crystal, symmetry, case, functional, mean distance between the chromium site and the 4 closest atoms [angstrom]
CrAsO4, I-4, lattice fixed to that of AlAsO4, DFT (PBE), 1.870